Calculated properties

amorphous InGaZnO4 of low density (4.75 g/cm³), O atom (bonded to 1 In, 1 Ga and 1 Zn; to 2 In, 1 Ga and 1 Zn without the defect; 2.78 Å from the defect) at an O vacancy holding one H (charge -1; as H on metal; the missing O was bonded to 2 In and 1 Ga; nearest metals Ga at 1.7 Å, In at 1.9 Å, Ga at 3.3 Å, Zn at 3.6 Å and In at 3.7 Å)
functional: DFT-r2SCAN
remark: such values missed their lab check; a learned potential made the glass; it may ionize in a larger cell; metals trap two of the electrons, and in HSE06 such forms are almost never as stable as charge +1
¹⁷O C_Q: 4.34 MHz
asymmetry η_Q of the quadrupole coupling tensor: 0.81

amorphous ternary oxide containing gallium and zinc in a mole ratio of 5 to 1, O atom (bonded to 3 Ga; 3.04 Å from the defect) at an O vacancy (charge 0; the missing O was bonded to 3 Ga; nearest metals Ga at 1.4 Å, Ga at 1.5 Å, Ga at 2.1 Å, Ga at 3.2 Å and Ga at 3.3 Å)
functional: HSE06 on r2SCAN geometries
remark: such values missed their lab check; a learned potential made the glass
¹⁷O C_Q: 5.96 MHz

amorphous ternary oxide containing indium and zinc in a mole ratio of 1 to 1, O atom (bonded to 4 In; 3.81 Å from the defect) at an O vacancy holding one H (charge +1; as H on metal; the missing O was bonded to 3 In and 1 Zn; nearest metals Zn at 2.0 Å, In at 2.2 Å, In at 2.2 Å, In at 2.7 Å and Zn at 3.3 Å)
functional: LAK on r2SCAN geometries
remark: such values missed their lab check; a learned potential made the glass
¹⁷O C_Q: -1.48 MHz

non-crystalline In–Ga–Zn oxide with [In]:[Ga]:[Zn] = 2:2:1, O atom (bonded to 1 In and 2 Zn; 2.84 Å from the defect) at interstitial H (charge -1; as H on metal; nearest metals In at 1.8 Å, In at 2.1 Å, Ga at 3.3 Å, Zn at 3.4 Å and In at 3.6 Å)
functional: HSE06 on r2SCAN geometries
remark: such values missed their lab check; a learned potential made the glass; usually not the lowest form at this charge
¹⁷O C_Q: 4.73 MHz

amorphous In-Zn oxide (In:Zn = 1:3), O atom (bonded to 4 Zn at 1.87 to 2.17 Å), defect-free, quenched sample 3
functional: r2SCAN with semicore states
remark: such values missed their lab check; a learned potential made the glass
¹⁷O C_Q: 1.89 MHz

non-crystalline In–Ga–Zn oxide with [In]:[Ga]:[Zn] = 3:1:2, O atom (bonded to 2 In, 1 Ga and 1 Zn at 1.95 to 2.43 Å), defect-free, quenched sample 2
functional: LAK on r2SCAN geometries
remark: such values missed their lab check; a learned potential made the glass
¹⁷O C_Q: 2.36 MHz